| formula | symmetry | system | functional | remark | result |
|---|---|---|---|---|---|
| 4H-silicon carbide | P6₃mc, No. 186 | manganese incorporated on the carbon sublattice, 4H, C(k) site, q = +2, 3 unpaired electrons, off-center Mn resembling an interstitial-vacancy pair, phonon-carrier scattering neglected, defect concentration 1×10²⁰ cm⁻³ | PBEsol (partly with r2SCAN force constants) + T-matrix and Boltzmann transport | the same calculation in r2SCAN missed its lab check on dopants that give free carriers; the defect's scattering is probably a little low; leaves out scattering by the defect's spin or reorientation; from a small supercell, whose images affect the defect strongly | average phonon-defect scattering rate at 2 THz 1.6 ns⁻¹; average phonon-defect scattering rate at 3 THz 52 ns⁻¹; average phonon-defect scattering rate at 4 THz 97 ns⁻¹; average phonon-defect scattering rate at 6 THz 200 ns⁻¹; average phonon-defect scattering rate at 8 THz 200 ns⁻¹; average phonon-defect scattering rate at 12 THz 180 ns⁻¹ |
| CH(ads) on (Al,Sc)-terminated Al3Sc(111) with N preadsorbed at 13.8 nm⁻² | - | 1.16 nm² cell | rev-vdW-DF2 | the surface itself rearranges; the layer rearranges into a higher form than its reference, and a lower one may exist; an adsorbed state may be short-lived; the layer has a lower arrangement that the search missed; the layer is metastable | d(C_ads–Al_surf), shortest 1.92 angstrom; d(C_ads–Sc_surf), shortest 2.25 angstrom; intra-adsorbate C–H bond length 1.10 angstrom |
| bare β-Si3N4(0001) | - | C atom (bonded to 3 H and In; one of 2 alike) of intact adsorbed InMe3, coverage 0.67 per nm² | r2SCAN+rVV10 | the surface is metastable, as it has a lower form; partly dissociated, with a bond stretched by over 18%; at best metastable, as a reacted form is lower | carbon–hydrogen bond length 1.09 angstrom; carbon–indium bond length 2.13 angstrom; Δz above the uppermost heavy atom of the adsorbate-free surface 2.3 angstrom |
| isolated neutral Ne–P diatomic system | - | lowest electronic state found, relative to the separate atoms | scalar-relativistic Hartree-Fock | not checked against measurements | energy relative to the separated atoms at R = 0.35 Å 999.7 eV; energy relative to the separated atoms at R = 0.4 Å 721.4 eV; energy relative to the separated atoms at R = 0.45 Å 542.1 eV; energy relative to the separated atoms at R = 0.5 Å 422.7 eV; energy relative to the separated atoms at R = 0.6 Å 263.5 eV; energy relative to the separated atoms at R = 0.7 Å 151.1 eV |
| gaseous SiCl2(NEt2)⁺ | - | singlet, cation of: dichloro(diethylamido)silicon | ωB97X-D3(BJ) | - | Hirshfeld charge of the silicon atom 0.59 e; Hirshfeld (stockholder) charge of each Cl atom 0.07 e; net charge on the diethylamido moiety from Hirshfeld population analysis 0.26 e |
| hydroxylated monoclinic HfO2(-111) with 2.3 terminal and 2.3 bridging OH/nm² | - | reaction O-H* + Hf(OMe)4 → O-Hf(OMe)3* + MeOH (first ligand exchange), 1.31 nm² cell | ωB97M-V//r2SCAN+rVV10 | not checked against measurements | E_ads before reaction (negative = bound) -4.28 eV; reaction energy with both reactants and products at infinite separation -2.71 eV; E_rxn at the most stable site found (separated products vs. separated reactants) -3.11 eV; product-complex energy relative to the separated reactants (products adsorbed, not yet desorbed) -3.70 eV; E_des of the gaseous product 1.00 eV |
| bare Ru(0001) | - | C atom (bonded to H, 2 C and Zr; one of 5 alike) of intact adsorbed ZrCp(NMe2)3, coverage 0.99 per nm² | PBEsol ΔSCF on r2SCAN+rVV10 geometries | its lab check passed, but had no case like this; the hole is probably overscreened in this small cell; a charge-transfer final state, so the main line may lie higher | BE(C 1s) relative to the Fermi edge with single-line experimental calibration 285.13 eV |
| Cu | Fm-3m | Ni-O pair (Ni on Cu's site and interstitial O), 108-site supercell | PBEsol on rescaled r2SCAN geometries | not checked against measurements | E_bind for the most energetically favourable geometry found (positive if bound) 0.076 eV |
| interstitial H in amorphous Ga-Zn-O with an Ga/Zn atomic ratio of 1/2 | - | - | HSE06 (relaxed in HSE06) + transition-state theory with r2SCAN prefactors | a learned potential made the glass; the activation energy is too high, to judge by measurements | inter-sample standard deviation of the diffusivity activation energy, charge state +1, between 100 and 400 °C 0.10 eV |
| bare tungsten(110) | - | reaction [C2H3O2]* + WCl5 → Cl* + [C2H3O2]WCl4* at a full inhibitor layer of acetic acid (bound by AcOH → C2H3O2* + ½ H2; 7.4 per nm²), less one molecule per cell,, 1.48 nm² cell | optB88-vdW//r2SCAN+rVV10 | not checked against measurements; a structure isn't fully relaxed; from a constrained structure, not a true saddle; the adsorbed precursor is ionized, so this holds only at about one per cell; the true top may be higher | activation energy Ea referenced to the adsorbed state 2.21 eV |
| amorphous In-Ga-Zn oxide (In:Ga:Zn = 1:3:2) | - | Ga atom (bonded to 4 O; 3.98 Å from the defect) at interstitial H (charge -1; as H on metal; nearest metals Ga at 1.5 Å, Zn at 2.5 Å, In at 2.5 Å, Ga at 3.0 Å and Zn at 3.4 Å) | r²SCAN | not checked against measurements; a learned potential made the glass; usually not the lowest form at this charge; without the cell's charged background, about 0.2 eV higher per unit of positive charge; with the core hole its sign may differ | initial-state Ga 1s core-level shift (CLS) from the mean Ga binding energy in the defect-free film 0.00 eV; initial-state Ga 1s core-level binding energy shift relative to the same atom in the defect-free structure 0.00 eV |
| SiH2(GeH3)-GeH3 cluster model of SiGe at the third transition state of silicon–germanium bond scission by HF2⁻ in water | - | 3 further explicit waters, etchant at 1 mol/L, associative path; at this point: Si-F forms and H transfer | ωB97M-V/SMD//B3LYP-D4 | - | intrinsic atomic orbital partial charge on the central silicon atom 0.94 e; net atomic charge of the leaving Ge from IAO population analysis -0.38 e; Wiberg bond index (WBI) for the incipient Si–F bond 0.14 |
| wurtzite gallium nitride | P6_3mc, #186 | Li_Ga center, net spin 2 μB at charge 0 and 1 μB at charge -1 | r²SCAN | such energies were too low in their lab check | vertical photoluminescence energy for electron capture at charge 0 1.85 eV; vertical optical ionization energy, hole to the valence band, initial charge state 0 0.52 eV |
| hydroxyl-terminated α-Al2O3(0001) (15.3 μ-OH/nm²) | - | band of the O-H stretch of hydrogen-bonded OH bonded to two Al and Hf (2 modes per cell) at the reacting site before the step O-HfCl3* + H2O → O-HfCl2(OH)* + HCl (earlier: HfCl4 binds at O-H and loses Cl as HCl), 1.4 nm² cell | r2SCAN+rVV10 | such values missed their lab check in r2SCAN+rVV10; rough for a hydrogen-bonded group | Morse estimate of the anharmonic vibrational wave number 3158 cm-1 |
| a shorted capacitor of wurtzite Al0.67Sc0.33N (0001) between Ti-ended TiN(111) electrodes | - | 8 cation planes thick, ordered alloy with zigzag chains of the rarer cation, rock-salt TiN strained to fit the film, abrupt single-domain model, with 1/3 N removed for each outermost cation at its top interface, polarized away from the top interface | r2SCAN+rVV10 | not checked against measurements; the electrode is strained by up to 5.6% | zero-field OOP polarization of the mid-film geometry (layered-hexagonal ref.) 113.3 μC/cm2; dielectric displacement at the film centre 117.3 μC/cm2; out-of-plane strain εzz in the middle of the film (vs. bulk at the same in-plane lattice constants) 0.9 % |
| amorphous La2O3 on amorphous SiO2 | - | O atom (bonded to 2 Si at 1.67 Å and 1 La at 2.76 Å; 2.5 Å into the amorphous SiO2 from the interface) in a stack | PBEsol ΔSCF on HSE06 geometries | atoms' shifts narrowly missed their lab check; one small model of the interface; includes this model's interface dipole | core-level shift (CLS) of O 1s from its mean binding energy at interior sites of the amorphous La2O3 4.00 eV; initial-state (IS) term of the O 1s core-level shift (CLS) with the mean line inside the amorphous La2O3 taken as zero 2.25 eV; final-state term of ΔEB(O 1s) relative to the mean line inside the a-La2O3 1.75 eV |